RPBE//rev-vdW-DF2 run on cyclo[C(CC)CHCHCHCHCH] surface species on molybdenum (111) (remark: the same calculation in rev-vdW-DF2 missed its lab check) finished: formation energy (against CH4(g) and H2(g)) = 9.48 eV
rev-vdW-DF2 run on hfac adsorbed on Ru(0001), hfac: hexafluoroacetylacetonate (remark: this method missed its lab check) finished: formation energy (against H2O(g), CH4(g), HF(g) and H2(g)) = 7.62 eV
DD-PBE0 run on oxygen interstitial in melt-quenched amorphous InGaZnO4 (3 K/ps), at a site where it rests at charge 0 as a peroxide ion, with O bonded to Ga at 1.89 Å, In at 2.19 Å, and O bonded to Zn at 1.96 Å, In at 2.25 Å, Ga at 2.33 Å, Fermi level at the conduction band minimum, against ½O2 (remark: a learned potential made the glass; not checked against measurements, and a related check on crystals missed; a single hole may be bound too weakly; one site in one model) finished: formation energy (charge -1) = -0.20 eV
HISS run on a-In-Ga-Zn-O (In:Ga:Zn = 1:1:2) containing an O_i defect, EF = E_CBM, μ_O = ½E(O2), peroxide site, bond lengths at q = 0: O(1)–Ga 1.96 Å, O(1)–Zn 2.06 Å, O(2)–Ga 1.88 Å, O(2)–Zn 1.93 Å (remark: a learned potential made the glass; not checked against measurements, and a related check on crystals missed; a single hole may be bound too weakly; one site in one model) finished: formation energy (charge -1) = -0.34 eV